Sc2Pt7RhIn6 [Pm] by PBEsol+DMFT → largest screened d-shell local moment in the paramagnetic phase 0.065 μ_B, largest unscreened (instantaneous) d-shell local moment 1.137 μ_B, mass enhancement m*/m 1.018
MgAg2MnO4 [P2/m], neutral Ag on the Mn site, 32-atom cell by PBEsol+DMFT → largest screened d-shell local moment in the paramagnetic phase 2.988 μ_B, largest unscreened (instantaneous) d-shell local moment 3.185 μ_B
Co3SiGe2 [P-3m1] by PBEsol+DMFT → largest screened d-shell local moment in the paramagnetic phase 0.326 μ_B, largest unscreened (instantaneous) d-shell local moment 1.358 μ_B, mass enhancement m*/m 1.520
MgScRh4 [F-43m] by PBEsol+DMFT → largest screened d-shell local moment in the paramagnetic phase 0.073 μ_B, largest unscreened (instantaneous) d-shell local moment 1.214 μ_B
Li2FeBr4 [Cmmm] by PBEsol+DMFT → largest screened d-shell local moment in the paramagnetic phase 3.878 μ_B, largest unscreened (instantaneous) d-shell local moment 3.894 μ_B
CaPtPdGa2 [P4/nmm] by PBEsol+DMFT → largest screened d-shell local moment in the paramagnetic phase 0.013 μ_B, largest unscreened (instantaneous) d-shell local moment 0.695 μ_B
Co2TeO3Cl2 [P21/m] by PBEsol+DMFT → largest screened d-shell local moment in the paramagnetic phase 2.861 μ_B, largest unscreened (instantaneous) d-shell local moment 2.888 μ_B
VPd3 [Pm-3m], K substituting for vanadium, 1 in 8 by PBEsol+DMFT → largest screened d-shell local moment in the paramagnetic phase 1.701 μ_B, largest unscreened (instantaneous) d-shell local moment 2.453 μ_B
TiTe [Pnma], P substituting for Te, 1 in 16 by PBEsol+DMFT → largest screened d-shell local moment in the paramagnetic phase 0.397 μ_B, largest unscreened (instantaneous) d-shell local moment 1.739 μ_B
Ni2GeO4 [Fd-3m], Se substituting for Ni, 12.5% Se by PBEsol+DMFT → largest screened d-shell local moment in the paramagnetic phase 1.886 μ_B, largest unscreened (instantaneous) d-shell local moment 1.918 μ_B
La3PdGa3Ge2 [P-62m], Bi substituting for Ge, 25% Bi by PBEsol+DMFT → largest screened d-shell local moment in the paramagnetic phase 0.021 μ_B, largest unscreened (instantaneous) d-shell local moment 0.780 μ_B
B2 MnPd, Nb substituting for Pd, 1 in 16 by PBEsol+DMFT → largest screened d-shell local moment in the paramagnetic phase 3.979 μ_B, largest unscreened (instantaneous) d-shell local moment 4.057 μ_B
Ca2MnPt4Ga3 [P-4m2], neutral Ca on the Pt site (site 2 of 3), 30-atom cell by PBEsol+DMFT → largest screened d-shell local moment in the paramagnetic phase 3.752 μ_B, largest unscreened (instantaneous) d-shell local moment 3.861 μ_B
Ta4FeCu [P4/mcc], Cr substituting for Fe, 1 in 4 by PBEsol+DMFT → largest screened d-shell local moment in the paramagnetic phase 0.518 μ_B, largest unscreened (instantaneous) d-shell local moment 1.989 μ_B
MnAgAl2 [P4/mmm], (110) surface, 9.8 Å film by PBEsol+DMFT → largest screened d-shell local moment in the paramagnetic phase 3.313 μ_B, largest unscreened (instantaneous) d-shell local moment 3.490 μ_B
Co4Cu [I4/mmm] by PBEsol+DMFT → largest screened d-shell local moment in the paramagnetic phase 0.969 μ_B, largest unscreened (instantaneous) d-shell local moment 1.657 μ_B
CoAg2Cu [R3m] by PBEsol+DMFT → largest screened d-shell local moment in the paramagnetic phase 1.575 μ_B, largest unscreened (instantaneous) d-shell local moment 1.854 μ_B, mass enhancement m*/m 5.996
Mg2Cr3GaS8 [R-3m] by PBEsol+DMFT (remark: not the ground state) → largest screened d-shell local moment in the paramagnetic phase 3.134 μ_B, largest unscreened (instantaneous) d-shell local moment 3.336 μ_B
Ba2CuO3 [Immm] by PBEsol+DMFT → largest screened d-shell local moment in the paramagnetic phase 0.054 μ_B, largest unscreened (instantaneous) d-shell local moment 0.689 μ_B
Fe [Fm-3m], vanadium at a substitutional site, 1 in 27 by PBEsol+DMFT → largest screened d-shell local moment in the paramagnetic phase 0.725 μ_B, largest unscreened (instantaneous) d-shell local moment 1.954 μ_B
Ti2MoMn3 [P4/mmm], (110)-oriented surface, 4.2 Å film by PBEsol+DMFT → largest screened d-shell local moment in the paramagnetic phase 1.474 μ_B, largest unscreened (instantaneous) d-shell local moment 2.430 μ_B, mass enhancement m*/m 2.036
Ni3GaTe2, sheet by PBEsol+DMFT → largest screened d-shell local moment in the paramagnetic phase 0.089 μ_B, largest unscreened (instantaneous) d-shell local moment 0.999 μ_B
CaCoAsO4F [C2/c] by PBEsol+DMFT → largest screened d-shell local moment in the paramagnetic phase 2.887 μ_B, largest unscreened (instantaneous) d-shell local moment 2.907 μ_B
Ti4CoPd [P4/mmm] by PBEsol+DMFT → largest screened d-shell local moment in the paramagnetic phase 0.373 μ_B, largest unscreened (instantaneous) d-shell local moment 1.671 μ_B, mass enhancement m*/m 1.362